Computed values

Formula & Symmetry & System & Theory & Result \\
\hline
tetragonal Ni$_5$Sn$_2$ & P4/mmm, tetragonal & at the lattice parameters of Pt$_5$Sn$_2$ & DFT (PBEsol) & electronic DOS in a window of about ±0.2 eV centered on the Fermi energy 0.676 states/eV per atom; Hill shear modulus 23.76 GPa; Young's modulus E in the Hill approximation 55.92 GPa; elastic stiffness coefficient c$_{11}$ 53.79 GPa; elastic stiffness coefficient c$_{12}$ 10.52 GPa; elastic stiffness coefficient c$_{13}$ 19.25 GPa \\
hexagonal Nb$_2$AlN & P6$_3$/mmc, hexagonal & under biaxial strain of -1.2% in the (10$\bar{1}$0) plane & DFT (PBEsol) & electronic DOS in a window of about ±0.2 eV centered on the Fermi energy 0.298 states/eV per atom; strain energy E$_s$ 4.767 meV per atom; average in-plane stress (tensile positive) -4.530 GPa \\
orthorhombic YCu$_4$Ga & Cmmm, orthorhombic & - & DFT (PBEsol) & electronic DOS in a window of about ±0.2 eV centered on the Fermi energy 0.474 states/eV per atom; Hill shear modulus 53.81 GPa; Young's modulus E in the Hill approximation 140.8 GPa; isotropic Poisson ratio (VRH) 0.308; longitudinal sound velocity v$_l$ (polycrystalline) 5.007 km s⁻¹; shear sound speed (polycrystalline) 2.635 km s⁻¹ \\
rhombohedral CaPb$_2$ & R$\bar{3}$m, rhombohedral & - & DFT (PBEsol) & electronic DOS in a window of about ±0.2 eV centered on the Fermi energy 0.225 states/eV per atom; ⟨v$_F$⟩ 5.119 10⁵ m/s \\